First-principles data

When Ti3Co3Al (Cmcm) is calculated with r²SCAN, the net moment is 0.00 μB/atom. When InSe (indium monoselenide) (R3m) is calculated with HSE06+D3, the net moment is 0.00 μB/atom.